Computed values

Task: estimate the SevenNet-l3i5 (machine-learned potential) result for Ti_Mn (next to 6 Mn and 8 V) in AlMn3V2 in P4/mmm (1 out of 12).
Answer: substitution energy E_sub 1.18 eV

Q: What does r2SCAN give for Y_Sc (site 1 of 3) in Sc5SiS5 in C2/m (1 out of 20)?
A: The substitution energy E_sub is -0.16 eV.

Task: estimate the r2SCAN result for Cu_Ni (next to 5 Ge, 3 Ni, 1 Pd and 1 Si) in Ni4Pd4Ge5Si3 in Pm (1 out of 8).
Answer: substitution energy E_sub 0.99 eV

Q: What does PBEsol give for Hf substituting for Sr in BaSr2O in Fd-3m (1 in 16) (remark: doubtful)?
A: The substitution energy E_sub is 0.42 eV.

Task: estimate the HSE06 result for Sn_Ga in GaHg2CuSe4 in I-4 (1 out of 5) (remark: doubtful: it includes the strain energy of another functional's geometry).
Answer: substitution energy E_sub 1.61 eV

Q: What does HSE06 give for Hf_Sc in Al4TaSc in F-43m (1 out of 4)?
A: The substitution energy E_sub is 0.18 eV.

Task: estimate the HSE06 result for Ca_Ta (site 1 of 2) in IrTa in Pmma (1 out of 12) (remark: doubtful: it includes the strain energy of another functional's geometry).
Answer: substitution energy E_sub 2.28 eV

Q: What does BEEF-vdW give for Lu_Hf in TaHfSe2Te2 in P2/m (1 out of 4) (remark: doubtful: it includes the strain energy of another functional's geometry)?
A: The substitution energy E_sub is -0.65 eV.